Calculated properties

Formula  Symmetry  Case  Theory  Remark  Surface energy [J/m2]
orthorhombic Gd2ZrO5(001)  #63  10.9 Å thick film  r²SCAN  doubtful: it includes the strain energy of another functional's geometry  1.32
rhombohedral VW8Mo4(10-11)  #166  11.4 Å thick film  optPBE-vdW  doubtful: it includes the strain energy of another functional's geometry  3.51
rhombohedral Sr2RhGa(11-20)  #160  8.6 Å thick film  PBEsol  -  0.71
orthorhombic VCoNi2Si5(100)  #44  7.6 Å thick film  PET-OMat-S (machine-learned potential)  -  1.64